According to rev-vdW-DF2//r2SCAN+rVV10, the reaction Ru(tmm)(CO)3 → C7H5O3Ru* + H* (by C-H scission; Ru(tmm)(CO)3 = tricarbonyl(trimethylenemethane)ruthenium) at a full inhibitor layer of pivalic acid (bound by tBuCOOH → C5H9O2* + ½ H2; 3.8 per nm²) on bare Ru(0001) surface (A = 1.57 nm² per cell) (remark: not checked against measurements; the inhibitors move aside, over an unknown barrier) has a reaction energy from the separated reactants to the adsorbed products of 0.35 eV.
At the RPBE//rev-vdW-DF2 level, the elementary step HCO* → CO* + H* on Si-terminated MoSi2(10-11) (hexagonal phase) (remark: the saddle has no imaginary mode on a rigid slab; a much lower path may exist; the saddle is mainly another motion than the bond's breaking) shows a forward activation barrier from the adsorbed reactant of 0.93 eV.
At the HSE06 on r2SCAN geometries level, the recoil ejection of HfF from the surface of fluorinated monoclinic HfO2(001), with 7.6 bridging F per nm² (kick along the outward normal to the group HfF as a whole with ligands that it shared with its neighbours, which has 4 Hf-O, 1 Hf-F and 1 F-Hf bonds to the surface and whose Hf lies 1.13 Å below the highest atom, 1.06 nm² cell at 0 K) (remark: not checked against measurements) shows an energy to remove a neutral HfF fragment to infinity without any relaxation of 20.53 eV.
At the rev-vdW-DF2 level, the reaction dmap* → CH3N(CH3)CHCH(CH3)O* + H* on Ni/Si-terminated NiSi(111) (dmap: 1-dimethylamino-2-propoxide) (remark: not checked against measurements) shows a reaction energy for separately adsorbed reactants and products of -0.31 eV.
According to ωB97M-V//ωB97X-D3(BJ), the gas-phase silylation reaction MoO2Cl2 + Si2H6 → MoO2(SiH3)Cl + SiH3Cl (remark: not checked against measurements; a species has a lower, rearranged form) has an enthalpy change from reactants to products at 298 K of 13.2 kJ mol⁻¹, a ΔG_rxn (100 °C, 1 bar) of 8.1 kJ mol⁻¹, a ΔG_rxn (200 °C, 1 bar) of 7.1 kJ mol⁻¹, a ΔG_rxn (300 °C, 1 bar) of 6.2 kJ mol⁻¹ and a ΔG_rxn (400 °C, 1 bar) of 5.5 kJ mol⁻¹.
At the r2SCAN on r2SCAN+rVV10 geometries level, a free-standing (100) film of 6 cation layers cut from brookite (Pbca) TiO2 (indexed on a 9.2 × 5.4 × 5.1 Å cell, in-plane lattice relaxed, with areas as cut, bare) (remark: not checked against measurements; these methods wrongly put other TiO2 phases below rutile) shows a relative energy with respect to the bulk rutile phase (P42/mnm) of 282.7 meV per cation and an energy of the bulk counterpart above bulk rutile (P42/mnm) of -28.7 meV per cation.
At the ωB97M-V//PBE0-D3(BJ) level, the gas-phase reaction [Cd(NH2)2]2 → 2 Cd(NH2)2 (remark: not checked against measurements) shows a dissociation enthalpy ΔH at 298 K of 127.1 kJ mol⁻¹, a Gibbs free energy of reaction at 298 K and 1 bar of 75 kJ mol⁻¹, a Gibbs free energy of reaction at 500 K and 1 bar of 38 kJ mol⁻¹ and a Gibbs free energy of reaction at 700 K and 1 bar of 0.0 kJ mol⁻¹.
According to transition-state theory on r2SCAN+rVV10 (no better than guessing on published processes), the initial uptake of bis(cyclopentadienyl)ruthenium with no inhibitor on bare Ru(0001) versus hydroxylated monoclinic ZrO2(-111), with 4.5 bridging OH per nm² (precursor at 10 Pa) (remark: this method missed its lab check on sticking probabilities; first steps on ideal surfaces, not a film's selectivity; this approach missed its lab check on selectivity; uptake on Ru(0001) may be too high; uptake on ZrO2 may be too high) has a log10 of the ratio of the uptake rate on Ru(0001) to that on ZrO2 at 150 °C of 18.5, a log10 of the ratio of the uptake rate on Ru(0001) to that on ZrO2 at 250 °C of 15.8 and a log10 of the ratio of the uptake rate on Ru(0001) to that on ZrO2 at 350 °C of 14.0.
At the scalar-relativistic PBE0 level, an isolated pair of neutral Ge and Ir atoms (lowest electronic state found, relative to the separate atoms) (remark: not checked against measurements) shows an E_int at R = 0.35 Å of 8484.3 eV, an E_int at R = 0.4 Å of 5787.8 eV, an E_int at R = 0.45 Å of 4079.9 eV, an E_int at R = 0.5 Å of 2927.3 eV, an E_int at R = 0.6 Å of 1529.4 eV and an E_int at R = 0.7 Å of 843.2 eV.
According to ωB97M-V/SMD//B3LYP-D4, the reaction of HCl with Zr(OH)2F–OZr(OH)3 (model compound for ZrO2) that cleaves the Zr–O linkage in aqueous solution (3 extra explicit H2O, [preassociated etchant] = 1 M, via initial coordination of the entering group to the metal) (remark: this method missed its lab check; the change with temperature is unreliable; the metal has fewer neighbors than in many solids, so may react far more easily than its film; the metal may hold too few waters; ωB97M-V's barriers on metals are below measured ones; forms with a further bridge, which can be much lower, were left out) has a Gibbs energy of activation at 80 °C taken as the largest increase from the reactants or any preceding minimum of 54.4 kJ mol⁻¹ and a log10 of the pseudo-first-order Eyring rate constant per bond in s⁻¹ at 80 °C and 1 mol/L preassociated etchant of 4.8.
According to B2GP-PLYP-D3(BJ)//ωB97X-D3(BJ), the dissociative ionization channel Co(allyl)(g) + e⁻ → Co⁺(g) + allyl(g) + 2 e⁻ (remark: not checked against measurements) has a thermochemical threshold at 0 K of 9.25 eV.
At the DFT-PBEsol level, monoclinic Hf0.5Zr0.5O2, space group P21/c, with Ge substituted on 6.25% of the cation sublattice (epitaxially strained to the (001) plane of the polar phase at -3% biaxial strain, in its own lowest-energy orientation, single Hf15Zr15Ge2O64 SQS) (remark: not checked against measurements) shows an orientationally averaged static dielectric constant, clamped cell of 18.6, a static κ normal to the film at fixed strain, long axis out-of-plane, 2-fold axis in-plane of 15.9, an orientationally averaged ε∞ of 5.15, a minimum principal value of the static relative permittivity tensor at fixed strain of 15.6, a second-largest principal static permittivity at constant strain of 19.6 and a largest principal low-frequency dielectric constant, clamped (fixed strain) of 20.6.